5-layer stack of BN in Ab Ca Ac Ba Ab stacking, sites lettered from the bottom, anions in capitals
functional: HSE06 on r2SCAN+rVV10 geometries
remark: not checked against measurements
calculated energy gap: 5.49 eV

gas-phase reaction Fe(CO)4(PEt3) → Fe(CO)4 + PEt3
functional: a collision-limit estimate on PBE0-D3(BJ)
remark: not checked against measurements; a ground state's spin is unsure
log10 k∞ (s⁻¹), upper bound, 200 °C: -2.0
log10 k∞ (s⁻¹), upper bound, 300 °C: 2.1
log10 k∞ (s⁻¹), upper bound, 400 °C: 4.9

interstitial sulfur embedded within a suspended 2H-phase WS2 monolayer subjected to 2% equibiaxial compression
functional: r2SCAN+rVV10
remark: a further charge may be stable
q at EF = E_VBM + Eg/2: 0.00 e

Si2H6 adsorbed on hydroxylated anatase TiO2(001), with 4.7 terminal OH per nm², coverage 0.78 per nm², reacted: split into SiH4 (unbound) and SiH2 (on O), 1 Si-Si and 1 Si-H bonds opened and 1 Si-H bond formed
functional: rev-vdW-DF2//r2SCAN+rVV10
remark: not checked against measurements; electrons probably enter the slab's conduction band, so it's sensitive to the cell and method; the real surface's reconstruction is left out; other products may be lower
adsorption energy with surface reaction, referenced to the gas-phase molecule (exothermic negative): -1.82 eV

freestanding (001)-oriented monoclinic Hf0.5Zr0.5O2 (P21/c) thin film with a thickness of 6 cation layers, Hf and Zr in alternate planes, with 1 × (O replaced by NH) on each face per 27 Å² cell
functional: r2SCAN+rVV10
remark: not checked against measurements; sensitive to the arrangement of H
average bond length d_avg in cation layer 1 counted from the side where the vacuum level is higher: 2.082 Å
average bond length d_avg in cation layer 2 counted from the side where the vacuum level is higher: 2.127 Å
average bond length d_avg in cation layer 3 counted from the side where the vacuum level is higher: 2.130 Å
average bond length d_avg in cation layer 4 counted from the side where the vacuum level is higher: 2.130 Å
average bond length d_avg in cation layer 5 counted from the side where the vacuum level is higher: 2.124 Å
average bond length d_avg in cation layer 6 counted from the side where the vacuum level is higher: 2.080 Å

the gas-phase dissociative electron attachment e⁻ + AlH2(NEtMe) → AlH(NEtMe) + H⁻
functional: r2SCAN-D4//ωB97X-D3(BJ)
remark: not checked against measurements
reaction threshold energy from thermochemistry at 0 K: 2.77 eV

gaseous WCp⁺, quintet, cation of: (cyclopentadienyl)tungsten
functional: ωB97X-D3(BJ)
remark: a ground state's spin is unsure; the ion may have a lower form
shortest W–C bond length (central atom to ligand): 2.235 Å
largest W–C separation between centre and ligand: 2.393 Å

hexagonal Al1 N1 (P6_3mc), Al-site vacancy at the screw-type threading dislocation with Burgers vector c, Burgers vector [0001], line along [0001], lowest core structure found, one defect per 10.0 Å of line
functional: DFT-r2SCAN
distance from the dislocation core center to the most stable site, q = +1: 0.5 Å
excess Voronoi volume of its most stable site in the clean dislocation core, for charge state +1: 11.7 %

Al-terminated RuAl(100) with one Ru atom 1.3 Å below the surface replaced by F, F relaxes off the site
functional: BEEF-vdW on rescaled rev-vdW-DF2 geometries
remark: the same calculation in rev-vdW-DF2 missed its lab check on pure metals; metastable, as the impurity lies over 1 eV lower away from the site
substitutional formation energy E_f (μ_F from gaseous HF minus 1/2 H2, μ_Ru from bulk solid Ru): 2.45 eV
segregation energy E_seg with respect to the same type of site at a depth of 4.3 Å (negative if this site is favoured): 0.12 eV

wurtzite-type AlN containing Si at 6.25% of cation sites and charge-balancing cation vacancies at 2.08% of cation sites, (0001) film at +2% biaxial strain, one quasi-random Al44Si3N48 cell, single domain
functional: DFT-PBEsol
remark: not checked against measurements
e33: 2.02 C/m²
e31: -0.52 C/m²
e15: -0.22 C/m²
effective e31 of a clamped film: -1.24 C/m²

rutile-type TiO2 with 1 Be and 1 W substituted on the Ti sublattice per 8-formula-unit cell, lowest arrangement found, stress-free, space group P1
functional: r2SCAN+rVV10
remark: not checked against measurements; the rutile cell is partly reconstructed
calculated energy gap: 2.64 eV

a-InGaZnO (In:Ga:Zn = 3:1:2), O atom (bonded to 4 In at 2.08 to 2.63 Å), defect-free, quenched sample 6
functional: r2SCAN with semicore states
remark: such values missed their lab check; a learned potential made the glass
¹⁷O quadrupolar coupling constant C_Q: -2.62 MHz